CsSr4Ge5 in Cmcm / DFT (PBE) / volume 31.9 A^3/atom
KBa<sub>2</sub>PdH<sub>5</sub> in #140 / DFT (r2SCAN) / volume 18.7 A^3/atom
Cs<sub>2</sub>SiS<sub>3</sub> in #12 / r2SCAN+rVV10 / volume 32.5 A^3/atom
RbNaMg2H6 in P4/mmm / r2SCANh / volume 12.5 A^3/atom